Compound  Space group  System  Functional  Ionization energy [eV]
4H-Ge(0001) slab  P6₃/mmc, No. 194  film thickness: 13.4 Å, termination: H  HSEsol  4.75
ordered Cd₀.₅Zn₀.₅O(112̄0) slab  R3m, No. 160  8.4-Å-thick slab  DFT (PBEsol)  5.72